polar o-ZrO2 with 6.25% of the cations replaced by Ga and 1.56% of the O sites left vacant as compensation, uniform switching through the tetragonal structure, (111) film, ε_biax = +1%, one quasirandom Zr30Ga2O63 cell; r²SCAN+rVV10 (remark: not checked against measurements; the reversed state isn't stable); barrier to reach the tetragonal phase 12.1 meV per formula unit